First-principles data

## gas-phase dissociation SH(OMe) → S(OMe) + H
PBE0-D3(BJ)//ωB97X-D3(BJ) results
remark: not checked against measurements
BDE at 0 K: 3.14 eV

## freestanding (100)-oriented film of θ-phase Al$_2$O$_3$ (C2/m, 6 cation layers thick), indexed on a 11.8 × 2.9 × 5.6 Å cell, at +2% biaxial strain, bare
r2SCAN+rVV10 results
remark: not checked against measurements
mean interplanar spacing of cation planes 1 and 2 over both film surfaces, indexed from each surface inwards: 2.800 Å
mean interplanar spacing of cation planes 2 and 3 over both film surfaces, indexed from each surface inwards: 2.754 Å
mean interplanar spacing of cation planes 3 and 4 over both film surfaces, indexed from each surface inwards: 2.803 Å

## loss of H⁺ from the neutral complex [Ge(C$_2$H$_3$O$_2$)(OH)$_3$(H$_2$O)] to give [Ge(C$_2$H$_3$O$_2$)(OH)$_4$]⁻ in water, ligand, in any protonation state: acetate
PBE0-D3(BJ)/SMD//B3LYP-D4 with no outer waters and a literature proton hydration energy results
remark: the same calculation in ωB97M-V/SMD missed its lab check; the method's mean absolute error on like measurements is 4.1 log units
pKa (25 °C): 2.2

## cobalt monosilicide (CoSi) (P2$_1$3), freestanding nanowire (growth direction [111], diameter 0.59 nm), 20 atoms per repeat, as Co10Si10, 300 K, current along the wire
r2SCAN meta-GGA results
remark: not checked against measurements; a lower magnetic state may have been missed; magnetic here, unlike the bulk, perhaps spuriously
ballistic conductance G with a rigid -0.2 eV shift of the Fermi level: 2.09 G₀
ballistic conductance G with a rigid -0.1 eV shift of the Fermi level: 0.977 G₀
ballistic conductance G with a rigid +0.1 eV shift of the Fermi level: 0.920 G₀
ballistic conductance G with a rigid +0.2 eV shift of the Fermi level: 0.448 G₀

## methylated a-SiO$_2$ (SiOCH model) with 2.8 Si-CH$_3$ and 1.4 OH per nm², reaction O-H* + Ru(acac)3 → O-Ru(acac)2* + Hacac (Ru(acac)3 = tris(acetylacetonato)ruthenium) at a full inhibitor layer of (dimethylamino)trimethylsilane (bound by SiMe3(NMe2) + H* → SiC3H9* + C2H7N; 0.7 per nm²), 1.45 nm² cell
r2SCAN+rVV10 results
remark: not checked against measurements; one patch of a glass that a learned potential made; the separated products may be too high; the slab may have a lower form
ΔE$_{rxn}$ (separated reactants → separated products): 1.35 eV

## aqueous conversion of [WO2(O2)(OH)]⁻ (roughly trigonal bipyramidal, singlet, ligand bound by 2 O) to [WO2(O2)(OH)(H2O)]⁻ (octahedral, singlet, ligand bound by 2 O), balanced by liquid water; ligand, in any protonation state: peroxide
r2SCAN-D4/SMD//B3LYP-D4 with no outer waters results
remark: not checked against measurements
standard-state Gibbs free energy change (25 °C): 18.9 kJ/mol

## V_O defect in the interface region of Al$_2$O$_3$ on Al$_{0.25}$Ga$_{0.75}$N(0001), 1.1 Å into the amorphous Al2O3 from interface 1, the Ga face, (0001), of Al0.25Ga0.75N against Al2O3, at a site bonded to 2 Al + 1 Ga
HSE06 hybrid DFT results
remark: one site in one model; a metastable level; a lower structure may be missing; this method missed its lab check
thermodynamic charge-state transition energy (+2/+1) from the valence band top of Al$_{0.25}$Ga$_{0.75}$N: 2.61 eV
(+2/+1) charge transition level below the CBM of Al$_{0.25}$Ga$_{0.75}$N: 1.10 eV
ε(+2/+1) − E$_{VBM}$, a-Al$_2$O$_3$: 2.92 eV
E$_C$ − E$_t$ (+2/+1, a-Al$_2$O$_3$): 2.51 eV

## outward C diffusion at W(110), 1.8 C atoms/nm², from its most stable site up to 2.15 Å deep to that on the surface
rev-vdW-DF2 + harmonic transition-state theory results
base-10 logarithm of the rate constant in s⁻¹ at 200 °C: 2.6
base-10 logarithm of the rate constant in s⁻¹ at 300 °C: 4.4
base-10 logarithm of the rate constant in s⁻¹ at 400 °C: 5.7

## free-standing ZrO$_2$ slab (parent phase: monoclinic P21/c, orientation: (100), cation layers: 8), bare
one-shot HSE06 on r2SCAN+rVV10 orbitals and geometries results
remark: not checked against measurements
E$_{surf}$ (mean of both faces): 1.6 J/m2
E − E(bulk monoclinic P21/c): 351.5 meV per cation

## Ti6 cluster on Cu(100)
r2SCAN+rVV10 results
remark: this method missed its lab check; reactions weren't searched for, so a lower one may exist
energy difference E(surface bonds broken) − E(lowest intact form): -0.43 eV

## gallium nitride (GaN), (V$_{\mathrm{Ga}}$–Si$_{\mathrm{Ga}}$) defect complex, charge -1, spin 1/2, about C1 symmetry, nucleus: Ga with 4 N at 1.92 to 1.96 Å, 1.92 Å from the atom with the most spin, the higher in isotropic coupling's size of 2 such
DD-PBE0 on HSE06 geometries results
nuclear quadrupole coupling constant (NQCC) of gallium-69: 12.9 MHz
Voronoi atomic spin population ρ: -0.004 electrons

## gas-phase dissociative ionization e⁻ + NEt → CH3CHN + H⁺ + 2 e⁻, parent molecule: ethylnitrene
B2GP-PLYP-D3(BJ)//ωB97X-D3(BJ) results
remark: not checked against measurements
thermochemical onset at 0 K: 14.83 eV